Simulation summary

monoclinic Y₄PdTe₂Se (P2/m, No. 10) by r2SCAN+rVV10 => imaginary part of the dielectric constant due to interband transitions at 3 eV 6.4, imaginary part of the dielectric constant due to interband transitions at 5 eV 9.4
TiVInC (P-6m2) by r2SCAN => imaginary part of the dielectric constant due to interband transitions at 3 eV 14, imaginary part of the dielectric constant due to interband transitions at 5 eV 13
monoclinic Mg₈InGa₂ (C2/m, No. 12) by r2SCAN => imaginary part of the dielectric constant due to interband transitions at 0.5 eV 58, imaginary part of the dielectric constant due to interband transitions at 0.75 eV 36, imaginary part of the dielectric constant due to interband transitions at 1 eV 51, imaginary part of the dielectric constant due to interband transitions at 1.25 eV 60, imaginary part of the dielectric constant due to interband transitions at 1.5 eV 55, imaginary part of the dielectric constant due to interband transitions at 2 eV 34
orthorhombic Nb₂NiB₂ (Cmmm, No. 65) by r2SCAN => imaginary part of the dielectric constant due to interband transitions at 0.5 eV 71, imaginary part of the dielectric constant due to interband transitions at 0.75 eV 44, imaginary part of the dielectric constant due to interband transitions at 1 eV 30, imaginary part of the dielectric constant due to interband transitions at 1.25 eV 23, imaginary part of the dielectric constant due to interband transitions at 1.5 eV 23, imaginary part of the dielectric constant due to interband transitions at 2 eV 23
tetragonal La₂Cu₄Al₃Sn (P4̄m2, No. 115) by r2SCAN => imaginary part of the dielectric constant due to interband transitions at 3 eV 9.2, imaginary part of the dielectric constant due to interband transitions at 5 eV 8.6
tetragonal Ca₄NTe₂ (I4/mmm, No. 139) by r2SCAN+rVV10 => imaginary part of the dielectric constant due to interband transitions at 0.5 eV 19, imaginary part of the dielectric constant due to interband transitions at 0.75 eV 10, imaginary part of the dielectric constant due to interband transitions at 1 eV 3.4, imaginary part of the dielectric constant due to interband transitions at 1.25 eV 2.6, imaginary part of the dielectric constant due to interband transitions at 1.5 eV 1.3, imaginary part of the dielectric constant due to interband transitions at 2 eV 0.59
monoclinic RhPt₄In (C2/m, No. 12) by r2SCAN => imaginary part of the dielectric constant due to interband transitions at 3 eV 12, imaginary part of the dielectric constant due to interband transitions at 5 eV 5.5
orthorhombic Zr₂GaTe (Cmcm, No. 63) by r2SCAN+rVV10 => imaginary part of the dielectric constant due to interband transitions at 0.5 eV 18, imaginary part of the dielectric constant due to interband transitions at 0.75 eV 21, imaginary part of the dielectric constant due to interband transitions at 1 eV 22, imaginary part of the dielectric constant due to interband transitions at 1.25 eV 24, imaginary part of the dielectric constant due to interband transitions at 1.5 eV 20, imaginary part of the dielectric constant due to interband transitions at 2 eV 13
tetragonal ZrPd₇Ga₂ (I4/mmm, No. 139) by r2SCAN => imaginary part of the dielectric constant due to interband transitions at 0.5 eV 29, imaginary part of the dielectric constant due to interband transitions at 0.75 eV 25, imaginary part of the dielectric constant due to interband transitions at 1 eV 25, imaginary part of the dielectric constant due to interband transitions at 1.25 eV 21, imaginary part of the dielectric constant due to interband transitions at 1.5 eV 40, imaginary part of the dielectric constant due to interband transitions at 2 eV 34
trigonal AuSbTeO₆ (P3̄1c, No. 163) by r2SCAN => imaginary part of the dielectric constant due to interband transitions at 0.5 eV 1.7, imaginary part of the dielectric constant due to interband transitions at 0.75 eV 2.5, imaginary part of the dielectric constant due to interband transitions at 1 eV 2.4, imaginary part of the dielectric constant due to interband transitions at 1.25 eV 2.3, imaginary part of the dielectric constant due to interband transitions at 1.5 eV 2.0, imaginary part of the dielectric constant due to interband transitions at 2 eV 1.8
cubic ScPtCu₄ (F4̄3m, No. 216) by r2SCAN => imaginary part of the dielectric constant due to interband transitions at 0.5 eV 102, imaginary part of the dielectric constant due to interband transitions at 0.75 eV 67, imaginary part of the dielectric constant due to interband transitions at 1 eV 25, imaginary part of the dielectric constant due to interband transitions at 1.25 eV 10, imaginary part of the dielectric constant due to interband transitions at 1.5 eV 10, imaginary part of the dielectric constant due to interband transitions at 2 eV 15
orthorhombic Ca₃Ru₂Zn₉ (Immm, No. 71) by r2SCAN => imaginary part of the dielectric constant due to interband transitions at 0.5 eV 88, imaginary part of the dielectric constant due to interband transitions at 0.75 eV 64, imaginary part of the dielectric constant due to interband transitions at 1 eV 45, imaginary part of the dielectric constant due to interband transitions at 1.25 eV 33, imaginary part of the dielectric constant due to interband transitions at 1.5 eV 23, imaginary part of the dielectric constant due to interband transitions at 2 eV 17